Computed values

Calculations on a two-dimensional crystal of GaS with DFT-PBEsol yield a height between the outermost atoms of 4.618 Å and a lattice constant a of 3.563 Å.

With DFT-PBE, we obtain for a two-dimensional crystal of CaH₂O₂ (biaxially strained in plane by +1.5%) a height between the outermost atoms of 4.180 Å, a shortest distance from Ca to its first shell of neighbours of 2.404 Å and a longest distance from Ca to its first shell of neighbours of 2.404 Å.

With DFT-PBEsol, we obtain for a sheet of NbO2 (+1.6% uniaxial strain along a shortest lattice vector, other dimensions held) a height between the outermost atoms of 2.328 Å.

Calculations on a two-dimensional crystal of HSbSe₂Sr (lattice parameters set to SrSbSe₂F values) with DFT-PBEsol yield a height between the outermost atoms of 11.00 Å and a mean distance from the H site to its 4 nearest neighbours of 2.468 Å.